Q: What does r²SCAN+rVV10 give for BiSb [P4/mmm, tetragonal]?
A: The atomic volume is 31.5 Å3/atom.

Q: What does a fit to the RPA's screening (on r²SCAN's bands) give for Si₂₈B₄C₃₁ [P4̄3m, cubic]?
A: The range-separation parameter is 1.42 Å⁻¹.

Q: What does r²SCAN, Reuss's bound at 300 K give for Ga₁₆Co₃Y₄ [P4/mmm, tetragonal]?
A: The B_R (300 K, r2SCAN) is 91.0 GPa.

Task: estimate the r²SCAN+rVV10 result for the (110) surface plane of TlCs₂As₇ [P2₁2₁2₁, orthorhombic].
Answer: IP 3.20 eV

Task: estimate the r²SCAN+rVV10 result for orthorhombic SnSe [Pnma, orthorhombic].
Answer: shear elastic modulus 22 GPa and modulus of elasticity 54 GPa
In experiments on it, the shear modulus is 16 GPa (α) and the Young's modulus is 39 GPa (α).

Task: estimate the r2SCAN result for Mg₂Si₅O₁₂ [Pmma, orthorhombic].
Answer: formation energy from the elements -3.00 eV/atom

Q: What does HSE06 give for Be2Si8C9 [P-4m2]?
A: The calculated electronic band gap is 1.54 eV.

Q: What does a fit to the RPA's screening (on r²SCAN's bands) give for ZnLu₂S₄ [Fd3̄m, cubic]?
A: The range-separation parameter is 1.30 Å⁻¹.

Task: estimate the r2SCAN result for the (101̄2) surface plane of TlHg₄Pd₃Na [P6/mmm, hexagonal].
Answer: surface energy 0.66 J m⁻²

Task: estimate the r²SCAN+rVV10 result for ReTa₅Cs₆OCl₄F₃₀ [P1, triclinic].
Answer: formation energy from the elements -3.24 eV/atom

Task: estimate the r2SCAN result for CaSr₂SbO₆ [P2₁/c, monoclinic].
Answer: formation energy from the elements -2.53 eV/atom

Task: estimate the optB86b-vdW result for Ca2N [R-3m].
Answer: formation energy from the elements -0.91 eV/atom

Task: estimate the Boltzmann equation in PET-MAD, on a structure that the potential relaxed and DFT didn't result for BeSiAsP [Pmm2, orthorhombic] (temperature: 300).
Answer: MLIP-BTE fraction of phonon thermal conductivity arising from intermode tunneling at 300 K 0.02 %, 4ph share of the total scattering rate of heat-carrying phonons at 300 K (phonon BTE with an ML potential) 6.9 %, phonon mean free path at which the normalized cumulative κ_L reaches 0.5 (BTE with an MLFF, T = 300 K) 579.1 nm, BTE-calculated a-axis lattice thermal conductivity κ_L at T = 300 K using a machine learning potential (MLP) 130.84 W/(m K), phononic thermal conductivity κ_ph parallel to the crystallographic b axis at 300 K from the BTE with a machine learning potential (MLP) 144.91 W/(m K) and lattice thermal conductivity along [001] at 300 K obtained by solving the BTE with MLIP force constants 85.34 W/(m K)

Task: estimate the r2SCAN result for Sn₄GaInK₂ [Cc, monoclinic] (temperature: 600, carriers: holes, doping: 19).
Answer: longitudinal modulus M passed to AMSET 72 GPa

Q: What does r²SCAN+U give for Fe2PdF6 [P42/mnm] (temperature: 300, grain: 50)?
A: The r2SCAN+U BTE 4ph share of heat-carrying phonon scattering at T = 300 K is 12.7 %, the phonon mean free path at 50% cumulative lattice thermal conductivity at 300 K (BTE, r2SCAN+U) is 22.2 nm and the normalised phonon thermal conductivity κ_ph/κ_ph,bulk at grain size d = 50 nm and T = 300 K (r2SCAN+U) is 66 %.

Task: estimate the r²SCAN+rVV10 result for Tl4MgTe7 [P-421m].
Answer: atomic volume 31.7 Å3/atom